| crystal | space group | method | remark | highest phonon wavenumber at q = 0 (without LO–TO splitting) [1/cm] |
|---|---|---|---|---|
| Ti4CP2N | P-3m1 | DFT (PBEsol) | without LO-TO splitting | 602 |
| MgHg4Se5 | I-4m2 | DFT (PBEsol) | without LO-TO splitting | 279 |
| FePt3Ga | C2/c | DFT (PBEsol) | without LO-TO splitting | 239 |
| MgAgSn | F-43m | PET-MAD-S 1.6 (machine-learned potential) | without LO-TO splitting | 198 |
| Ca4Ga2N | I4_1/amd | r2SCAN meta-GGA | without LO-TO splitting | 416 |
| Sc3AsTe2 | C2/c | DFT (PBEsol) | without LO-TO splitting | 251 |
| TaTi2O6 | P4_2/mnm | SevenNet-l3i5 (machine-learned potential) | without LO-TO splitting | 701 |
| Ra2SrPtO6 | Fm-3m | PET-MAD-S 1.6 (machine-learned potential) | without LO-TO splitting | 717 |
| Ir5Al6 | Immm | DFT (PBEsol) | without LO-TO splitting | 397 |
| Mg2Pd3Sb | P-3m1 | PET-OMat-S (machine-learned potential) | without LO-TO splitting | 257 |
| Zr3Ru2NiGa3 | P-62m | PET-OMat-S (machine-learned potential) | without LO-TO splitting | 224 |
| Au3SnSb2 | I4/mmm | PET-MAD-S 1.6 (machine-learned potential) | without LO-TO splitting | 133 |
| Co4PdNi | P3m1 | DFT (PBEsol) | without LO-TO splitting | 306 |
| Ni2As | Fm-3m | SOGGA | without LO-TO splitting | 277 |
| TiTa6W5 | Immm | DFT (PBEsol) | without LO-TO splitting | 243 |
| SrGeF6 | Fm-3m | DFT (PBEsol) | without LO-TO splitting | 635 |
| SrCa8Pd6 | R-3 | DFT (PBEsol) | without LO-TO splitting | 222 |
| Ir2RhAl8 | Immm | PET-OMat-S (machine-learned potential) | without LO-TO splitting | 381 |
| CoPt3Ni3 | Imm2 | DFT (PBEsol) | without LO-TO splitting | 265 |
| CoPtNi3 | R3m | DFT (PBEsol) | without LO-TO splitting | 295 |
| Ta2W3Mo4 | P-3m1 | DFT (PBEsol) | without LO-TO splitting | 253 |
| BaIrRhP2 | I-4m2 | DFT (PBEsol) | without LO-TO splitting | 416 |
| BaAu3Si | I4mm | PET-OMat-S (machine-learned potential) | without LO-TO splitting | 280 |
| Hf2ZrTaSi2 | Fmm2 | DFT (PBEsol) | without LO-TO splitting | 379 |